V_{Te}⁰ (site 1 of 2) in ScSb₃Se₄Te₂ (space group P1, triclinic) (30-atom supercell, referenced to the pure elements) was studied in OFR2 (remark: doubtful: it includes the strain energy of another functional's geometry), where its formation energy equals 1.44 eV.